1. Br2Cl2MgNa2 in I4/mmm, No. 139: MN12-L calculated VBM–CBM gap 3.99 eV
2. CoIn8La2 in P4/mmm, No. 123: DFT (PBEsol) calculated VBM–CBM gap 0.00 eV
3. AlLiPdZr in P-43m, No. 215: hybrid DFT (HSE06) calculated VBM–CBM gap 0.00 eV
4. O8Ti3V in C222, No. 21, (100) plane strained biaxially by -2.25%: DFT (r2SCAN) (remark: doubtful: the cells may be in different spin or electronic states, so their differences needn't come from the stated change) calculated VBM–CBM gap 0.00 eV